PBEsol predicts that InGa4Al3P8 (R3m, #160) has a formation energy of -0.43 eV/atom.